- MgZn2O3 [P3m1], +3% biaxial strain in the (0001) plane, other dimensions held: vdW-DF-C09 electron effective mass 0.20 m_e
- ScGaO₃ [No. 12]: PBE electron effective mass 0.58 m_e